crystal; system; method; remark; result
H-transfer step from adsorbed CHC(O)CC(O)O to the Ir(100) surface, CHC(O)CC(O)O* → CC(O)CC(O)O* + H*; -; r²SCAN+rVV10//rev-vdW-DF2; not checked against measurements; reaction energy relative to isolated adsorbed species, without coadsorbate interactions 0.14 eV
amorphous SiO2 with 4.1 OH groups per square nanometer; "reaction O-H* + O-Ni(acac)* → (O)2Ni* + Hacac (later ligand exchange; following O-H* + Ni(acac)2 → O-Ni(acac)* + Hacac; the grafted Ni is bonded to one O, one OH and one Si of the surface), 1.45 nm² surface cell"; r²SCAN+rVV10; "not checked against measurements; a second program differs on some of this step's energies; a structure isn't fully relaxed; one patch of a glass that a learned potential made"; E_rxn, adsorbed final state, no desorption 0.80 eV
SiF* → F* + Si* on Co/Si-terminated CoSi2(110); -; rev-vdW-DF2; not checked against measurements; reaction energy relative to isolated adsorbed species, without coadsorbate interactions 0.59 eV
reaction Ni(CO)* → Ni* + CO* on Ni-terminated δ-Ni2Si(100) (axes b < a < c) precovered with 15.3 Si per nm²; surface cell area 1.05 nm²; r²SCAN+rVV10//rev-vdW-DF2; "this method puts whole depositions too far uphill; the surface itself rearranges"; reaction energy relative to isolated adsorbed species, without coadsorbate interactions 0.76 eV
cleavage of SiH3Cl* into SiH2Cl* + H* on a NbSi2(10-12) slab terminated by Si and pre-covered by 7.8 CH3 per nm²; surface cell area 1.53 nm²; optB88-vdW//rev-vdW-DF2; "not checked against measurements; the surface itself rearranges; the layer rearranges into a higher form than its reference, and a lower one may exist; may include a further rebuilding of the surface"; reaction energy relative to isolated adsorbed species, without coadsorbate interactions -0.49 eV
the reaction CCCHC(O)CO* → CCCHCO* + CO* on Rh(100); -; r²SCAN+rVV10//rev-vdW-DF2; not checked against measurements; reaction energy relative to isolated adsorbed species, without coadsorbate interactions -1.03 eV
reaction Ru(Me-amd)2* + O* → Ru(CH3NC(CH3)NCH2)(Me-amd)* + OH* on Ru(10-15); Me-amd: N,N'-dimethylacetamidinate; rev-vdW-DF2; this method puts whole depositions too far uphill; reaction energy relative to isolated adsorbed species, without coadsorbate interactions 0.24 eV
the reaction Ni(tmeda)Cl2* → Ni(tmeda)Cl* + Cl* on Ni/Si-terminated NiSi(010) (axes b < a < c); tmeda: tetramethylethylenediamine; optB88-vdW//rev-vdW-DF2; this method puts whole depositions too far uphill; reaction energy relative to isolated adsorbed species, without coadsorbate interactions -0.71 eV
diamond(100)(2×1) with each dimer atom capped by one H; etch step (*C)2(*CH)CH + Br(g) → (*C)2(*CH)C• + HBr(g) (Br• taking H), 1.01 nm² surface cell; r²SCAN+rVV10; "not checked against measurements; without the halogen atom's spin-orbit coupling"; energy of reaction between the separated reactants and the separated products 0.55 eV
the reaction Pt(PF3)2* → Pt(PF3)* + PF3* on Pt(111); -; r²SCAN+rVV10//rev-vdW-DF2; this method puts whole depositions too far uphill; reaction energy relative to isolated adsorbed species, without coadsorbate interactions -0.18 eV
the reaction H2O* + O* → 2 OH* on Si/Ti-terminated Ti5Si3(0001); -; rev-vdW-DF2; "not checked against measurements; the program warned about an electronic state; an adsorbed atom has sunk below the surface"; reaction energy relative to isolated adsorbed species, without coadsorbate interactions -0.35 eV
the reaction SiBr4* → SiBr3* + Br* on Si-terminated Mo5Si3(110); -; rev-vdW-DF2; not checked against measurements; reaction energy relative to isolated adsorbed species, without coadsorbate interactions -1.97 eV
Ge(001)-(2×1) with no spectator adsorbates around the reaction site; reaction F* + H* → HF(g) (recombinative desorption) at facing atoms of two dimer rows (Ge-F and Sn-H), 2.56 nm² surface cell; HSE06-D3(BJ)//r²SCAN+rVV10; not checked against measurements; "reaction energy including product desorption 0.70 eV; E_rxn, adsorbed final state, no desorption 0.44 eV; E_des (product) 0.26 eV"
the reaction TiCp2* → Ti(Cp)* + (Cp)* on Si-terminated C49-TiSi2(021) (axes a < c < b); -; RPBE//rev-vdW-DF2; "this method puts whole depositions too far uphill; the surface itself rearranges"; reaction energy relative to isolated adsorbed species, without coadsorbate interactions -0.67 eV
formation of adsorbed H2 from RuH* and H*, leaving Ru*, on Al/Ru-terminated RuAl(110); -; rev-vdW-DF2; this method puts whole depositions too far uphill; reaction energy relative to isolated adsorbed species, without coadsorbate interactions 0.14 eV
the reaction Ni(dmap)2* → Ni(dmap)* + dmap* on Al-terminated NiAl(100); dmap: 1-dimethylamino-2-propoxide; optB88-vdW//rev-vdW-DF2; "this method puts whole depositions too far uphill; a bond is so stretched that an adsorbate may be little more than its pieces"; reaction energy relative to isolated adsorbed species, without coadsorbate interactions -0.75 eV
Si0.5Ge0.5(100)-(2×1), with one Cl on each dimer atom; "etch step (*Si)GeCl3 + Cl2(g) → *SiCl + GeCl4(g) (Cl2 breaking the last Ge-Si back bond; once the site has reacted with 2 Cl2), at the Ge that starts bonded to Cl at 2.18, Cl at 2.18, Cl at 2.19, Cl at 2.77 and Si at 2.53 Å, whose 2.53 Å bond breaks, 1.22 nm² cell"; HSE06-D3(BJ)//r²SCAN+rVV10; "not checked against measurements; includes the strain of a crowded layer; may include the relief of strain in an etched pit; one random arrangement of the alloy"; net energy change from isolated reactants to isolated products -3.62 eV
the reaction TaNI4* → TaNI3* + I* on N-terminated ε-TaN(10-11); -; RPBE//rev-vdW-DF2; this method puts whole depositions too far uphill; reaction energy relative to isolated adsorbed species, without coadsorbate interactions -1.52 eV
H-terminated Ge(110) (one H per surface Ge atom); "etch step (*Ge)(*GeH)GeCl2 → the surface without it + GeCl2(g) (GeCl2 leaving; once the site has reacted with 1 HCl), 1.36 nm² surface cell"; RPBE//r²SCAN+rVV10; r2SCAN+rVV10 missed its lab check on desorption; "ΔE_r (final state: separated products) -0.77 eV; energy required to desorb the volatile reaction product -0.22 eV"
dissociation of adsorbed CH2CHCH2 into adsorbed CH2CHCH and adsorbed H on Si-terminated MnP-type RhSi(011) (axes b < a < c) precovered with 10.1 Si atoms/nm²; surface cell area 1.58 nm²; rev-vdW-DF2; "not checked against measurements; the surface itself rearranges; an adsorbed state may be short-lived; the search may have missed a lower arrangement of the layer"; reaction energy relative to isolated adsorbed species, without coadsorbate interactions -0.33 eV
non-crystalline In2O3; reaction In-O + CH3OH → In-OCH3 + H-O of one molecule with one In-O bond, lowest-lying among such bonds considered; PBE0-D3(BJ) on r²SCAN+rVV10 geometries; "the same calculation in r2SCAN+rVV10 missed its lab check on reaction energies; a learned potential made the glass; the search is unsure in glasses with a metal; the attacked bond doesn't fully break"; energy of the product minus that of the free molecule plus the empty glass 0.19 eV
Si(100)-(2×1):F with one F on each dimer atom; "etch step (*Si)2(*SiF)GeF + F(g) → (*Si)(*SiF)GeF2 + *Si• (F• breaking the Ge-Si back bond, from the Ge side; Ge in place of the reacting Si atom), 1.18 nm² surface cell"; r²SCAN+rVV10; "not checked against measurements; its electronic state is in doubt"; energy of reaction, separated reactants to product -2.95 eV
otherwise clean GaAs(110) surface; reaction CH3* + H* → CH4(g) (recombinative desorption) at two bonded surface atoms (Ga-CH3 and P-H), 1.35 nm² surface cell; RPBE//r²SCAN+rVV10; not checked against measurements; "reaction energy including product desorption -0.33 eV; E_rxn, adsorbed final state, no desorption -0.20 eV; E_des (product) -0.14 eV"
amorphous GeSe2; reaction Ge-Se + H2S → Ge-SH + H-Se of one molecule with one Ge-Se bond, at one 2.36 Å bond picked as typical, with the attacked Ge bonded to 4 Se, and the leaving Se to 2 Ge at an angle of 102° to the bond; rev-vdW-DF2 on r²SCAN+rVV10 geometries; "the same calculation in r2SCAN+rVV10 missed its lab check on reaction energies; a learned potential made the glass"; energy of the product minus that of the free molecule plus the empty glass 0.51 eV